Simulation summary

Calculations on an O atom (bonded to 2 In and 1 Ga at 1.85 to 2.14 Å) (the lower in coupling of 2 such) in a-InGaZnO₄ model prepared by cooling at 270 K/ps (defect-free, quenched sample 5) with r²SCAN with semicore states (remark: such values missed their lab check; a learned potential made the glass) yield a ¹⁷O quadrupole coupling constant (C_Q) of 4.25 MHz.